Calculated properties

With transition-state theory on r²SCAN+rVV10 (no better than guessing on published processes), we obtain for the initial uptake of bis(ethylcyclopentadienyl)ruthenium with no inhibitor on bare tetragonal W2N(001), of the β-Mo2N type versus methylated amorphous SiO2 (a model of SiOCH), with 2.8 Si-CH3 and 1.4 OH per nm² (precursor gas at 10 Pa) (remark: this method missed its lab check on sticking probabilities; first steps on ideal surfaces, not a film's selectivity; one patch of a glass that a learned potential made; the slab has a lower form; the slab may have a lower form; this approach missed its lab check on selectivity; uptake on SiOCH may be too high; uptake on W2N(001) may be too high) a lg of the uptake rate on W₂N(001) relative to that on SiOCH, at 250 °C of 18.6 and a lg of the uptake rate on W₂N(001) relative to that on SiOCH, at 350 °C of 15.6.